First-principles data

PdAu2Sn4(110) surface [C2/m], 11.7 Å film / DFT-HSE06 / work function φ: 4.3 eV
TaNbMoMn(110) surface [P4mm], 13.2 Å film / DFT-r2SCAN (remark: doubtful: the cells may be in different spin or electronic states, so their differences needn't come from the stated change) / work function φ: 4.5 eV
Sc8InS4 [I4/m], (101) surface, 10.3 Å film / DFT-PBEsol / work function φ: 3.3 eV
MnAsSe4, 2D slab / DFT-HSE06 (remark: doubtful: this k-mesh is coarse for a metal) / work function φ: 5.5 eV
Ca4Pt3(10-11) surface [R-3m], 8.3 Å film / DFT-HSE06 / work function φ: 2.4 eV
VMoRu(100) surface [P4/nmm], 12.1 Å film / DFT-r2SCAN / work function φ: 3.8 eV
Cr2RhN(11-20) surface [R3m], 8.0 Å film / r2SCAN+rVV10 / work function φ: 4.5 eV
Au3SbBi2, (100) film, about 14 Å thick ({11-20} on the underlying hexagonal axes), with Sn for the outermost Bi / HISS / work function φ: 4.3 eV
NiCuTe(001) surface [P4/nmm], 5.8 Å film / DFT-PBEsol / work function φ: 4.5 eV
Zr2Nb2CN3 [R3m], (11-20) surface, 7.9 Å film / DFT-r2SCAN / work function φ: 3.2 eV
AuAg4Al(010) surface [Cmmm], 12.5 Å film / MS0 (remark: doubtful: the k-mesh, or the interpolation on it, may be too coarse) / work function φ: 4.3 eV
Ni7Al(100) surface [I4/mmm], 5.2 Å film / r2SCAN+rVV10 / work function φ: 4.9 eV
Nb2WCN2(11-20) surface [P-6m2], 4.4 Å film / DFT-PBEsol / work function φ: 4.1 eV
HfTi2VSe8, 2D slab / DFT-r2SCAN (remark: doubtful: the k-mesh, or the interpolation on it, may be too coarse) / work function φ: 5.8 eV
W6Ni7(10-11) surface [R-3m], 8.0 Å film / DFT-r2SCAN / work function φ: 4.6 eV
MoN2(11-20) surface [P-6m2], 8.7 Å film / r2SCAN+SOC / work function φ: 3.2 eV
In5As2Sb3 [R-3m], (11-20) surface, 6.1 Å film / DFT-r2SCAN / work function φ: 4.3 eV
Pt2Ni(001) surface [I4/mmm], 11.0 Å film / DFT-PBEsol / work function φ: 5.7 eV
Nb2WMo2S10, Re_Mo (site 2 of 2) in a sheet, 1 in 4 / DFT-HSE06 / work function φ: 6.1 eV
ScZr7(100) surface [Immm], 7.8 Å film / HISS / work function φ: 3.1 eV
PtIn5 [P21/m], (100) surface, 12.5 Å film / DFT-HSE06 / work function φ: 4.1 eV
SrNi2Si2N [I4/mmm], (100) surface, 3.8 Å film / vdW-DF2 / work function φ: 4.0 eV
LaTa2Ru3(110) surface [P4/mmm], 6.6 Å film / DFT-r2SCAN / work function φ: 3.8 eV
BaCaSb(100) surface [P4/nmm], 4.9 Å film / r2SCAN+D3(BJ)+SOC / work function φ: 2.5 eV
Sc2NiAl4Si2, (001) slab, about 9 Å thick (on the ordered crystal's own axes), with Hf for the outermost Sc / TM / work function φ: 3.5 eV
La2PtGa(010) surface [P21/m], 13.0 Å film / DFT-r2SCAN / work function φ: 3.1 eV
TaPt2(001) surface [Pnma], 17.0 Å film / DFT-r2SCAN / work function φ: 4.2 eV
TiMn2Al [Fm-3m], (110) surface, 4.2 Å film / TM (remark: doubtful) / work function φ: 4.2 eV
Fe2CoPt3, (010) slab, about 11 Å thick ({110} on the underlying tetragonal axes), with Mn for the outermost Fe / DFT-PBEsol / work function φ: 4.9 eV
Ti5CuAl4 [P4/mmm], (101) surface, 5.5 Å film / DFT-PBEsol / work function φ: 3.9 eV
Mg2Ag2In, (100) film, about 8 Å thick (on the ordered crystal's own axes), with Cu for the outermost Ag / DFT-r2SCAN / work function φ: 3.8 eV
RhCo [I41/amd], (110) surface, 6.4 Å film / r2SCAN+rVV10 / work function φ: 4.7 eV